Crystal & Functional & log10 of the bimolecular rate constant in cm³/(molecule·s) at 100 °C (high-pressure limit) & log10 of the bimolecular rate constant in cm³/(molecule·s) at 200 °C (high-pressure limit) & log10 of the bimolecular rate constant in cm³/(molecule·s) at 300 °C (high-pressure limit) & log10 of the bimolecular rate constant in cm³/(molecule·s) at 400 °C (high-pressure limit) \\
\hline
gas-phase abstraction from AlH(CH3)2 by CF3 to form Al(CH3)2 and CHF3 & transition-state theory with Eckart tunneling on ωB97M-V//ωB97X-D3(BJ) & -14.9 & -14.7 & -14.6 & -14.5 \\